Simulation summary

1. Nb14WPt (Cmmm): r2SCAN states at the Fermi level per eV per atom of its element (Nb 4d) 0.83, states at the Fermi level per eV per atom of its element (W 5d) 0.46, states at the Fermi level per eV per atom of its element (Pt 5d) 0.24
2. MoFe2 Laves phase (P63/mmc): r2SCAN plasma frequency 2.97 eV, rms Fermi velocity 2.54 ×10⁵ m/s, resistivity times mean free path 15.1 ×10⁻¹⁶ Ω m², lowest plasma frequency 2.86 eV, highest plasma frequency 3.02 eV, resistivity times mean free path along best axis 15.0 ×10⁻¹⁶ Ω m²
3. PdNi₃La₂P₄ (P4̄m2): r2SCAN (remark: metallic, and in good metals electrons carry most of the heat) bulk over shear modulus 2.00, longitudinal sound speed 5.68 km/s, transverse sound speed 3.11 km/s, mean sound speed 3.47 km/s, Debye temperature 409 K, minimum lattice thermal conductivity 1.0 W/(m K)
4. ZnPtSc₂ (P4/mmm): r2SCAN mean Bader basin volume (Sc) 11.0 Å³, mean Bader basin volume (Pt) 28.5 Å³, mean Bader basin volume (Zn) 21.1 Å³
5. WSc₃B₇ (Cmcm): r2SCAN permittivity at 633 nm (ε1) 6.4, permittivity at 633 nm (ε2) 16
6. PmO₂H (P2₁/m): r2SCAN (remark: 4f levels left out) energy above hull 0.0 meV/atom, density 6.01 g/cm³
7. Sr2ZnGa3Al4 (P-4m2): r2SCAN elastic constant (C11) 97.9 GPa, elastic constant (C12) 43.3 GPa, elastic constant (C13) 33.0 GPa, elastic constant (C33) 129 GPa, elastic constant (C44) 33.4 GPa, elastic constant (C66) 38.8 GPa
8. IrY₃C₄ (C2/m): r2SCAN energy of formation -0.44 eV per atom